Computed values

| Crystal | Space group | Case | Theory | Remark | Result | experimental value |
|---|---|---|---|---|---|---|
| MoVPt2Se8 | P2 | sheet, 2 layers | r2SCAN | - | electron affinity 4.80 eV | - |
| Ca5Mg | P-6m2 | (11-20) surface, 7.6 Å film | MVS | doubtful | density of states within about 0.2 eV of the Fermi level 1.043 states/eV per atom | - |
| tetragonal Ag₂GaS₄Sr(100) | I4̄2m, #121 | 13.5 Å film | HSE06 | doubtful: it includes the strain energy of another functional's geometry | surface energy 0.38 J/m² | - |
| Ta4W3 | R-3m | Sc substituting for Ta (next to 5 Ta and 3 W), 1 in 16 | r²SCAN+SOC | - | density of states within about 0.4 eV of the Fermi level 0.825 states/eV per atom | - |
| Mg2GeSe4 | I-42m | - | HSE06 | - | theoretical smallest direct gap 3.253 eV | Mg2GeSe4 (orthorhombic, Pnma): band gap = 2.02 eV (single crystal) |
| orthorhombic AgBaPdSb₂ | Cmme, #67 | - | HSE06 | - | density of states within about 0.4 eV of the Fermi level 0.320 states/eV per atom | - |
| tetragonal Al₄InRh₅ | P4/mmm, #123 | Al-site Zn (site 1 of 2), 1 in 16 | rev-vdW-DF2 | doubtful: it includes the strain energy of another functional's geometry | substitution energy 1.09 eV | - |
| tetragonal PdPt₃Si₄Sr₂ | P4̄m2, #115 | neutral Si monovacancy (site 1 of 3), 30-atom cell, from the pure elements | PBEsol | - | formation energy 1.74 eV | - |
| hexagonal N₂TeZr₂(112̄0) | P6₃/mmc, #194 | 5.5 Å film | PET-OMAD-S (machine-learned potential) | - | surface energy 1.21 J/m² | - |
| Zr3Pt3ZnAl2 | Amm2 | (010) surface, 6.1 Å film | r²SCAN+SOC | doubtful: it includes the strain energy of another functional's geometry | surface energy 2.18 J/m² | - |
| monoclinic Cu₂F₂H₃KO₈P₂ | C2/m, #12 | neutral O monovacancy (site 2 of 3), 36-atom cell | r2SCAN | - | mean outward shift of the defect site's first shell of neighbours -0.168 Å; largest shift of a host atom 0.210 Å | - |
| tetragonal Cr₂LaP₂(101) | I4/mmm, #139 | 7.1 Å film | PBEsol | - | net magnetic moment 0.50 μB per atom | - |